rhombohedral K7SrGd2B15O30 (R32) by DFT (r2SCAN) -> minimum boron–oxygen bond distance d_min 1.33 Å, minimum gadolinium–oxygen bond distance d_min 2.24 Å, minimum strontium–oxygen bond distance d_min 2.54 Å, minimum potassium–oxygen bond distance d_min 2.76 Å
AgHf4Te8 (F-43m) by r2SCAN+rVV10 -> minimum silver–tellurium bond distance d_min 2.68 Å, minimum hafnium–tellurium bond distance d_min 2.88 Å
Ba3Pd2In3 (Cmcm) by DFT (r2SCAN) -> minimum palladium–indium bond distance d_min 2.78 Å, minimum barium–indium bond distance d_min 3.41 Å, minimum barium–palladium bond distance d_min 3.44 Å
monoclinic Pr2ZnMnO6 (C2/m) by r2SCAN+U -> minimum manganese–oxygen bond distance d_min 1.90 Å, minimum zinc–oxygen bond distance d_min 2.04 Å, minimum praseodymium–oxygen bond distance d_min 2.38 Å
Ta2Nb9 (C2/m) by DFT (r2SCAN) -> nearest-neighbour Nb–Nb distance 2.83 Å, minimum tantalum–niobium bond distance d_min 2.84 Å
SiAs2 (Pnma) by r2SCAN+rVV10 -> minimum silicon–arsenic bond distance d_min 2.38 Å
orthorhombic Mo2CrGa (Ama2) by DFT (r2SCAN) -> minimum molybdenum–chromium bond distance d_min 2.41 Å, nearest-neighbour Mo–Mo distance 2.45 Å, minimum chromium–gallium bond distance d_min 2.66 Å
orthorhombic Ti6GaC4 (Cmcm) by DFT (r2SCAN) -> minimum titanium–carbon bond distance d_min 2.06 Å, minimum titanium–gallium bond distance d_min 2.58 Å
tetragonal La4AmN5 (I4) by DFT (r2SCAN) -> minimum americium–nitrogen bond distance d_min 2.30 Å, minimum lanthanum–nitrogen bond distance d_min 2.52 Å
tetragonal ordered La7In0.5Al0.5 (P4/mmm) by DFT (r2SCAN) -> minimum lanthanum–aluminum bond distance d_min 3.57 Å, nearest-neighbour La–La distance 3.59 Å, minimum lanthanum–indium bond distance d_min 3.62 Å
monoclinic Ba2PrRuO6 (C2/m) by DFT (r2SCAN) -> minimum ruthenium–oxygen bond distance d_min 1.96 Å, minimum praseodymium–oxygen bond distance d_min 2.34 Å, minimum barium–oxygen bond distance d_min 2.76 Å
tetragonal ScMnCu4Ga2 (P4/mmm) by DFT (r2SCAN) -> minimum copper–gallium bond distance d_min 2.57 Å, minimum manganese–copper bond distance d_min 2.57 Å, minimum scandium–copper bond distance d_min 2.66 Å
monoclinic VS2Cl2 (C2/m) by r2SCAN+rVV10 -> nearest-neighbour S–S distance 1.98 Å, minimum vanadium–sulfur bond distance d_min 2.41 Å, minimum vanadium–chlorine bond distance d_min 2.44 Å
cubic Ba3Pd6Al2 (Im-3m) by DFT (r2SCAN) -> minimum palladium–aluminum bond distance d_min 2.67 Å, minimum barium–palladium bond distance d_min 3.18 Å
triclinic C8H10Br2CdN6O2 (P-1) by r2SCAN+rVV10 -> minimum cadmium–bromine bond distance d_min 2.62 Å
orthorhombic Sr5Si2As6 (Pbam) by r2SCAN+rVV10 -> minimum silicon–arsenic bond distance d_min 2.34 Å, minimum strontium–arsenic bond distance d_min 3.05 Å